First-principles data

WC (space group Cmcm), (001) surface, 4.5 Å film by GGA-PBE -> electronic DOS in a window of about ±0.2 eV centered on the Fermi energy 0.705 states/eV per atom
RuRh(11-20) surface (space group R-3m, No. 166), 4.0 Å thick film by GGA-PBEsol -> electronic DOS in a window of about ±0.2 eV centered on the Fermi energy 1.481 states/eV per atom
CsCl-type LuAu by LDA (VWN) -> electronic DOS in a window of about ±0.2 eV centered on the Fermi energy 0.489 states/eV per atom, average electron speed at the Fermi level 7.069 10⁵ m/s
Ge2SiC(11-20) surface (space group R3m, No. 160), 7.1 Å thick film by LDA -> electronic DOS in a window of about ±0.2 eV centered on the Fermi energy 0.252 states/eV per atom
Hf2CN(0 1 0) surface (space group Pmmn, No. 59), 4.6 Å thick film by r²SCAN -> electronic DOS in a window of about ±0.2 eV centered on the Fermi energy 0.334 states/eV per atom
ZrTiSi2 (space group Pmn21), (100) surface, 3.7 Å film by GGA-PBEsol -> electronic DOS in a window of about ±0.2 eV centered on the Fermi energy 0.748 states/eV per atom
CoCu2(0 0 1) surface (space group I4/mmm, No. 139), 22.5 Å thick film by WC -> electronic DOS in a window of about ±0.2 eV centered on the Fermi energy 0.875 states/eV per atom, spin polarization near the Fermi level -62.12 %, largest atomic spin magnetic moment 1.658 μ_B
Cr, (111) film, about 11 Å thick, with Co for the outermost Cr by LDA -> electronic DOS in a window of about ±0.2 eV centered on the Fermi energy 1.208 states/eV per atom, largest atomic spin magnetic moment 0.000 μ_B
Ni2In3(0001) surface (space group P-3m1, No. 164), 5.3 Å thick film by PW91 -> electronic DOS in a window of about ±0.2 eV centered on the Fermi energy 0.678 states/eV per atom
NiAg(10-10) surface (space group R-3m, No. 166), 5.4 Å thick film by GGA-PBEsol (remark: doubtful) -> electronic DOS in a window of about ±0.2 eV centered on the Fermi energy 1.365 states/eV per atom
Mn2HgS3(1 0 0) surface (space group Imm2, No. 44), 6.1 Å thick film by GGA-PBE -> electronic DOS in a window of about ±0.2 eV centered on the Fermi energy 0.170 states/eV per atom, spin polarization near the Fermi level -31.70 %, largest atomic spin magnetic moment 4.173 μ_B
ordered Zr0.5Ti0.5N(1 0 0) surface (space group Pmmn, No. 59), 6.2 Å thick film by revPBE -> electronic DOS in a window of about ±0.2 eV centered on the Fermi energy 0.463 states/eV per atom
Pd2Co3NiO6(1 0 0) surface (space group C2/m, No. 12), 21.4 Å thick film by optB86b-vdW (remark: doubtful) -> electronic DOS in a window of about ±0.2 eV centered on the Fermi energy 0.349 states/eV per atom
VW3Ge2Si6(1 0 0) surface (space group C2/m, No. 12), 11.8 Å thick film by GGA-PBE -> electronic DOS in a window of about ±0.2 eV centered on the Fermi energy 0.568 states/eV per atom
VFeBr6 (space group R3, No. 146), atomically thin sheet, number of layers: 2 by LDA (remark: not the ground state) -> electronic DOS in a window of about ±0.2 eV centered on the Fermi energy 1.492 states/eV per atom, spin polarization near the Fermi level 5.97 %, largest atomic spin magnetic moment 3.438 μ_B
Pt2GaSb(1 0 0) surface (space group Pmn21, No. 31), 7.6 Å thick film by GGA-PBEsol -> electronic DOS in a window of about ±0.2 eV centered on the Fermi energy 0.390 states/eV per atom
Nb2Cr2CN (space group P4mm, No. 99) by LDA -> electronic DOS in a window of about ±0.2 eV centered on the Fermi energy 0.429 states/eV per atom
PtAl2(1 0 0) surface (space group I4/mcm, No. 140), 15.2 Å thick film by r²SCAN -> electronic DOS in a window of about ±0.2 eV centered on the Fermi energy 0.392 states/eV per atom
CuSe2(1 0 0) surface (space group Pnnm, No. 58), 12.7 Å thick film by r²SCAN -> electronic DOS in a window of about ±0.2 eV centered on the Fermi energy 0.509 states/eV per atom
CaZn2Ge2(1 0 0) surface (space group P4/nmm, No. 129), 4.2 Å thick film by GGA-PBEsol -> electronic DOS in a window of about ±0.2 eV centered on the Fermi energy 0.388 states/eV per atom
layered LiMoO2 (space group R-3m), (11-20) surface, 8.3 Å film by LDA (VWN) -> electronic DOS in a window of about ±0.2 eV centered on the Fermi energy 0.341 states/eV per atom
HfSnS2Se2 (space group Cm, No. 8), atomically thin sheet, 1L by PBE+D3(BJ) -> electronic DOS in a window of about ±0.2 eV centered on the Fermi energy 0.171 states/eV per atom
NbMo5 (space group Cmmm, No. 65) by GGA-PBEsol -> electronic DOS in a window of about ±0.2 eV centered on the Fermi energy 0.550 states/eV per atom
Ni2AuInBi(11-20) surface (space group P3m1, No. 156), 4.4 Å thick film by LDA -> electronic DOS in a window of about ±0.2 eV centered on the Fermi energy 0.673 states/eV per atom